DFT results

formula, space group, method, result
rubidium copper gold hydride (Rb₂CuAuH₆), I4/mmm, r2SCAN meta-GGA, electric field gradient (EFG) V_zz at rubidium nuclei -0.65 ×10²¹ V/m²; (V_xx − V_yy)/V_zz at the Rb site 0.00; absolute value of the nuclear quadrupole coupling constant of rubidium 2.11 MHz; highest-frequency Rb NQR line 1.05 MHz; electric field gradient (EFG) V_zz at copper nuclei -15.4 ×10²¹ V/m²; (V_xx − V_yy)/V_zz at the Cu site 0.00
intermetallic Y₈RuCu₂, C2/m, r2SCAN meta-GGA, bulk modulus B 57 GPa
intermetallic Y₃Co₂Pd, P4/mmm, r2SCAN meta-GGA, absolute value of the nuclear quadrupole coupling constant of palladium 70.2 MHz; highest-frequency Pd NQR line 21.1 MHz
Fr₂CO₃·3H₂O, P2/c, r2SCAN meta-GGA, shortest H–O bond length 0.98 Å; shortest C–O bond length 1.27 Å; shortest Fr–O bond length 3.11 Å